We ran r2SCAN meta-GGA on the hexagonal titanium silicide Ti₅Si₃ (0001) surface (P6₃/mcm, no. 193) (Mn5Si3-type structure, 15.3 Å slab, relaxed in the 1×1 cell, cut between atomic planes 1.28 Å apart, with Ti outermost on one side and Ti and Si on the other, on the side cut with Ti outermost, for the Si atom 1.21 Å below the outermost atom) (remark: r2SCAN probably overstates the clean faces' magnetism) and found that its outward displacement from the ideal bulk position is 0.07 Å, its lateral atomic relaxation from the bulk-truncated position is 0.01 Å, its net Bader charge is -1.94 e, its d_min(Si-Ti) is 2.565 Å and its atomic moment μ_at is 0.06 μB.